DFT results

- germanium diselenide (No. 122), Cr atom occupying a Ge lattice site (Cr_Ge), 1 in 10: DFT (r2SCAN) net spin magnetic moment per cell 2 μ_B, highest spin magnetic moment among all atomic sites 2.231 μ_B
- Ga7P3AsSb3 (No. 1), neutral Ga vacancy (V_Ga) (site 2 of 7), 42-atom cell: r2SCAN+D4 (remark: doubtful) net spin magnetic moment per cell 0.375 μ_B, highest spin magnetic moment among all atomic sites 0.033 μ_B
- β-bismuth tantalate, Cd atom occupying a Bi lattice site (Cd_Bi) (site 1 of 2), 1 in 4: DFT (r2SCAN) net spin magnetic moment per cell 1 μ_B, highest spin magnetic moment among all atomic sites 0.192 μ_B
- In2GaAlN4 (Amm2), neutral Al vacancy, 32-atom cell: DFT-PBEsol (remark: doubtful: the cell, or its vacuum, may be too small for this result) net spin magnetic moment per cell 0.996 μ_B, highest spin magnetic moment among all atomic sites 0.225 μ_B
- Al2NP (No. 160), neutral Al vacancy (V_Al) (4-fold site), 52-atom cell: rev-vdW-DF2 (remark: doubtful) net spin magnetic moment per cell 0.229 μ_B, highest spin magnetic moment among all atomic sites 0.032 μ_B
- triclinic CaGe2O5, W atom occupying a Ca lattice site (W_Ca), 1 in 4: SCAN+rVV10 (remark: doubtful: the moment doesn't fit the electron count, so bands are partly filled on this k-mesh) net spin magnetic moment per cell 3.087 μ_B, highest spin magnetic moment among all atomic sites 2.267 μ_B
- layered LiRhO2, neutral Rh-on-Li antisite defect (Rh_Li), 28-atom cell: Hartree-Fock net spin magnetic moment per cell 2 μ_B, highest spin magnetic moment among all atomic sites 1.722 μ_B
- chalcopyrite zinc tin arsenide (No. 122), Na atom occupying a Zn lattice site (Na_Zn), 1 in 8: r2SCAN+rVV10 (remark: doubtful) net spin magnetic moment per cell 0.185 μ_B, highest spin magnetic moment among all atomic sites 0.021 μ_B
- MgSc2GeO6 (No. 146), Sb atom occupying a Ge lattice site (Sb_Ge), 25% Sb: r2SCAN+rVV10 net spin magnetic moment per cell 1 μ_B, highest spin magnetic moment among all atomic sites 0.268 μ_B
- La2Zr2O7 (Fd-3m), Ru substituting for Zr, 1 in 8: DFT-PBEsol net spin magnetic moment per cell 2 μ_B, highest spin magnetic moment among all atomic sites 1.274 μ_B
- rubidium hydride (No. 221), neutral H vacancy (V_H), 32-atom cell: DFT-PBEsol net spin magnetic moment per cell 1 μ_B, highest spin magnetic moment among all atomic sites 0.012 μ_B
- NaZnSO4F (No. 15), neutral Na vacancy (V_Na), 32-atom cell: AK13 net spin magnetic moment per cell 1 μ_B, highest spin magnetic moment among all atomic sites 0.061 μ_B
- ordered Hf0.8Ti0.2S2 (No. 164), neutral S vacancy (V_S) (site 2 of 5), 45-atom cell: DFT (LDA) net spin magnetic moment per cell 1.9 μ_B, highest spin magnetic moment among all atomic sites 0.449 μ_B
- lead tin sulfide Pb3SnS4 (No. 166), neutral native Sn interstitial (Sn_i), 32-atom cell: mBEEF net spin magnetic moment per cell 0.003 μ_B, highest spin magnetic moment among all atomic sites 0.000 μ_B
- BaH2O7Cl2 (No. 15), Te atom occupying a Cl lattice site (Te_Cl), 1 in 4: AM05 net spin magnetic moment per cell 1 μ_B, highest spin magnetic moment among all atomic sites 0.180 μ_B
- magnesium cadmium mercury selenide Mg2CdHgSe4 (No. 121), Au atom occupying a Hg lattice site (Au_Hg), 1 in 4: DFT-PBEsol (remark: doubtful) net spin magnetic moment per cell 0.333 μ_B, highest spin magnetic moment among all atomic sites 0.081 μ_B
- tantalum nickel sulfide Ta3NiS6 (No. 182), Mn atom occupying a Ni lattice site (Mn_Ni), 1 in 4: DFT (LDA) (remark: doubtful: the result may owe much to the strain of another method's geometry) net spin magnetic moment per cell 0.858 μ_B, highest spin magnetic moment among all atomic sites 0.262 μ_B
- barium ruthenium cobalt oxide BaRuCoO5 (No. 15), neutral O vacancy (V_O) (site 1 of 3), 32-atom cell: DFT (r2SCAN) (remark: doubtful) net spin magnetic moment per cell 3.998 μ_B, highest spin magnetic moment among all atomic sites 2.682 μ_B
- D03 triiron aluminide, Au atom occupying a Fe lattice site (Au_Fe) (next to 8 Fe), 1 in 24: BEEF-vdW (remark: doubtful) net spin magnetic moment per cell 48.21 μ_B
- fluorite calcium fluoride, O atom occupying a F lattice site (O_F), 6.25% O: DFT (r2SCAN) net spin magnetic moment per cell 1 μ_B, highest spin magnetic moment among all atomic sites 0.882 μ_B
- rubidium thallium sulfide RbTlS (No. 156), N atom occupying a S lattice site (N_S), 1 in 9: DFT-PBEsol net spin magnetic moment per cell 1 μ_B, highest spin magnetic moment among all atomic sites 0.627 μ_B
- ordered GaP0.75As0.25 (No. 36), neutral As vacancy (V_As), 32-atom cell: DFT (r2SCAN) net spin magnetic moment per cell 0.926 μ_B, highest spin magnetic moment among all atomic sites 0.101 μ_B
- Mg3MnN3 (P3), neutral Mg-on-Mn antisite, 42-atom cell: LDA+U net spin magnetic moment per cell 3.001 μ_B, highest spin magnetic moment among all atomic sites 2.433 μ_B
- zinc telluride (No. 181), Sn atom occupying a Te lattice site (Sn_Te), 1 in 12: WC net spin magnetic moment per cell 0.089 μ_B, highest spin magnetic moment among all atomic sites 0.032 μ_B
- LaTaO4 (Cmc21), Te substituting for Ta, 12.5% Te: DFT (r2SCAN) net spin magnetic moment per cell 1 μ_B, highest spin magnetic moment among all atomic sites 0.148 μ_B
- copper titanium oxide Cu2Ti3O8 (No. 12), Nb atom occupying a Ti lattice site (Nb_Ti) (site 1 of 2), 1 in 6: DFT (r2SCAN) (remark: not the ground state) net spin magnetic moment per cell 3 μ_B, highest spin magnetic moment among all atomic sites 0.582 μ_B
- B2 NiMn (No. 221), Sn atom occupying a Mn lattice site (Sn_Mn), 1 in 16: DFT-PBEsol (remark: doubtful) net spin magnetic moment per cell 63.71 μ_B
- AgRhGeS4 (Imma), P substituting for S (next to 1 Ag, 1 Ge and 2 Rh), 1 in 16: DFT (r2SCAN) (remark: doubtful: the moment doesn't fit the electron count, so bands are partly filled on this k-mesh) net spin magnetic moment per cell 0.546 μ_B, highest spin magnetic moment among all atomic sites 0.101 μ_B
- indium gallium aluminum oxide InGa2AlO6 (No. 148), neutral Al vacancy (V_Al), 40-atom cell: DFT (r2SCAN) net spin magnetic moment per cell 3 μ_B, highest spin magnetic moment among all atomic sites 0.315 μ_B
- stannite Cu2CdSnTe4, Fe atom occupying a Cd lattice site (Fe_Cd), 1 in 4: vdW-DF2 (remark: doubtful: the moment doesn't fit the electron count, so bands are partly filled on this k-mesh) net spin magnetic moment per cell 3.818 μ_B, highest spin magnetic moment among all atomic sites 2.961 μ_B
- CuP2O4H4 (P21/c), Si substituting for P, 12.5% Si: PBEsol+D3(BJ)+U net spin magnetic moment per cell 3 μ_B, highest spin magnetic moment among all atomic sites 0.748 μ_B
- ramsdellite titanium dioxide (No. 62), Lu atom occupying a Ti lattice site (Lu_Ti), 1 in 8: DFT (LDA) net spin magnetic moment per cell 0.997 μ_B, highest spin magnetic moment among all atomic sites 0.535 μ_B